palladium bismuth phosphide Pd3Bi2P (space group Cmc2_1, #36) by DFT-r2SCAN => average volume per atom 19.8 A^3/atom
GaAs:Si ([Si] = 1×10¹³ cm⁻³, ε = +0.3%) by effective-mass theory with HSE06 parameters and dopant level, in ionisation statistics => temperature of free-carrier freeze-out 33.9 K
cesium titanium sulfide CsTi2S4 (space group R-3m, #166) by DFT-PBE => formation energy -1.44 eV per atom
SnS with 10^19.62 sodium dopant atoms per cubic centimetre, synthesized at 600 °C with the anion share set to 1 by HSE (33% exact exchange) defect energies in mass action => log₁₀(p/cm⁻³) 19.71, log10 of the compensating charge density in cm⁻³ 15.6, supersaturation expressed as a chemical potential difference -0.141 eV
silver magnesium tantalum oxide Ag3Mg2TaO6 (space group P6_322, #182) by DFT-r2SCAN => calculated density 6.99 g cm⁻³, signed distance to the hull of all other phases (positive above) -27 meV/atom, E_coh 5.10 eV per atom
4H-BP with a thickness of 20 µm and a doping density of 2 × 10^15 cm^-3 by Quantum ESPRESSO (PBE) => breakdown voltage VB 1240 V, critical breakdown field 0.992 MV/cm, electric field at αn = 10⁴ cm⁻¹ 1.26 MV/cm
Cs3Cd2Cl2F5 (space group I4/mmm, #139) by DFT-r2SCAN => formation energy -2.51 eV per atom
sodium lutetium telluride NaLuTe2 (space group R-3m, #166), gap: HSE06, wavelength: 589, thickness: 500 by r²SCAN with independent particles and HSE06's gap, at long wavelengths => static refractive index in the independent-particle approximation 2.55, long-wavelength birefringence in the independent-particle approximation 0.162
protactinium nickel iridium phosphide Pa2Ni6Ir2P (space group Amm2, #38) by DFT-r2SCAN => average volume per atom 14.3 A^3/atom
rubidium palladium telluride Rb2PdTe2 (space group Immm, #71) by r²SCAN+rVV10 => average volume per atom 34.6 A^3/atom
Ti2Nb3Ge3 (space group Cmcm) by DFT-r2SCAN => calculated density 7.55 g cm⁻³, signed distance to the hull of all other phases (positive above) 26 meV/atom, E_coh 5.65 eV per atom, total DOS at the Fermi energy 0.73 per eV per atom
CaO2 (space group C2/c) by DFT-r2SCAN => average volume per atom 12.7 A^3/atom
Ge with 50% Si, doped with 10^18.7 cm⁻³ B, grown at 900 °C by VASP (PBEsol with hybrid band edges) (remark: in holes, at the solubility limit) => log₁₀ of the upper limit on doping in cm⁻³ 19.31
Cs2SiTe3 (space group C2/m, #12) by DFT-r2SCAN => net magnetization 0.00 μB per atom
SV⁰ in 3C-SiC with back Ge, 1.1% ¹³C and 0.56% ²⁹Si by our DFT code (PBE, 216 sites) and PyCCE => nuclear memory count per defect centre 0.192, free-induction decay time T2* 3.70 µs, spin–spin relaxation time T2 (Hahn echo) 2.81 ms
lead tin fluoride PbSnF6 (space group R-3, #148) by DFT-r2SCAN => formation energy -2.69 eV per atom
intermetallic ScMg3 (space group Fm-3m, #225) by DFT-r2SCAN => formation energy -0.04 eV per atom
lead iodate (space group P-3, #147) by r²SCAN+rVV10 => net magnetization 0.00 μB per atom
LiP (space group P21/c) by DFT-r2SCAN => formation energy -0.61 eV per atom
intermetallic La2Rh2Pb(201) slab (space group P4/mbm, #127) by RPBE (remark: on (201), nearest to Rh) => RPBE activation energy for N2 dissociation from the gas phase 1.85 eV, activation barrier Ea for N2(ads) dissociation calculated with the RPBE functional 1.94 eV, transition-state energy ETS for dissociative adsorption of N2 with the RPBE functional 1.85 eV, dissociative chemisorption energy of N2 with fragments on neighbouring sites at the RPBE level 1.43 eV
Ir5SiSb2 (space group I4/mcm, #140) by DFT-r2SCAN => calculated density 15.68 g cm⁻³, E_coh 5.54 eV per atom, total DOS at the Fermi energy 0.74 per eV per atom
cubic BaSnO3 (space group Pm-3m) by r²SCAN+rVV10 => formation energy -2.56 eV per atom
titanium vanadium ruthenium germanide TiV2Ru5Ge2 (space group I4/mmm, #139) by DFT-r2SCAN => net magnetization 0.00 μB per atom
As in Si(001) at +0.5% strain under Al at Δμ = −0.33 eV by VASP (PBE) => surface energy per unit area 1.24 J/m^2, clearing threshold in Δμ -0.349 eV, absolute chemical potential offset from the nearest phase boundary 0.019 eV, segregation energy E_seg -1.12 eV